formula, symmetry, functional, total magnetic moment per atom [μB per atom]
orthorhombic CuZrTiO5, "P2_12_12_1, no. 19", DFT-r2SCAN, 0.0
tetragonal AmOBr, "P4/nmm, no. 129", r2SCAN+rVV10, 2.0
CsBa2Cr2F11, I4/mmm, r2SCAN+U, 0.0
monoclinic PbCo2(HPO3)3, "Cm, no. 8", r2SCAN+U, 0.0
trigonal GdCrTeO6, "P-31c, no. 163", r2SCAN+U, 0.0
triclinic MgFeP2O7, "P-1, no. 2", r2SCAN+U, 0.0
monoclinic MnVF5, "C2/c, no. 15", r2SCAN+U, 1.0
cubic Cu3CrSe4, "P-43m, no. 215", DFT-r2SCAN, 0.1
cubic Ti3W, "Fm-3m, no. 225", DFT-r2SCAN, 0.5
monoclinic Ca2CoWO6, "P2_1/c, no. 14", r2SCAN+U, 0.0
tetragonal Ba2Mn2OSe2F2, "I4/mmm, no. 139", DFT-r2SCAN, 0.0
sidorenkite (Na3Mn(CO3)(PO4)), -, r2SCAN+U, 0.0
monoclinic NiV3O8, "C2, no. 5", r2SCAN+U, 0.0
rhombohedral Sr2ScWO6, "R-3, no. 148", r2SCAN+U, 0.0
monoclinic Pu3Si2, "P2_1/c, no. 14", DFT-r2SCAN, 3.4
monoclinic MnS6F2, "C2/m, no. 12", r2SCAN+rVV10, 0.0
monoclinic Cu3(TeO3)2Br2, "C2/m, no. 12", r2SCAN+rVV10, 0.0
CsAgUSe3, Cmcm, r2SCAN+rVV10, 0.3
rhombohedral Ba2La2NiTe2O12, "R-3, no. 148", r2SCAN+U, 0.0
monoclinic AgGeTeO6, "C2/c, no. 15", DFT-r2SCAN, 0.0